First-principles data

Ni3Ga3Ge4 (No. 229), compare: mixture | BEEF-vdW against the same mixture | BEEF-vdW energy relative to the mixture of competing phases 80 meV/atom
Hf2N2Po (No. 194), compare: mixture | BEEF-vdW against the same mixture | BEEF-vdW energy relative to the mixture of competing phases 112 meV/atom
VAlB (No. 63), compare: mixture | BEEF-vdW against the same mixture | BEEF-vdW energy relative to the mixture of competing phases 44 meV/atom
Cs2Pt3CdTl4 (No. 191), compare: mixture | BEEF-vdW against the same mixture | BEEF-vdW energy relative to the mixture of competing phases 9 meV/atom
Nd3Lu4Mg13 (No. 99), compare: mixture | BEEF-vdW against the same mixture | BEEF-vdW energy relative to the mixture of competing phases 19 meV/atom
LaAlF6 (R-3), compare: mixture | BEEF-vdW against the same mixture | BEEF-vdW energy relative to the mixture of competing phases 57 meV/atom
Pb2BiTe4 (No. 166), compare: mixture | BEEF-vdW against the same mixture | BEEF-vdW energy relative to the mixture of competing phases 70 meV/atom
BaCuBi (P63/mmc), compare: mixture | BEEF-vdW against the same mixture | BEEF-vdW energy relative to the mixture of competing phases 11 meV/atom
MgAgAs-type hafnium nickel stannide, compare: mixture | BEEF-vdW against the same mixture | BEEF-vdW energy relative to the mixture of competing phases -110 meV/atom
Hf3PbB (No. 221), compare: mixture | BEEF-vdW against the same mixture | BEEF-vdW energy relative to the mixture of competing phases 143 meV/atom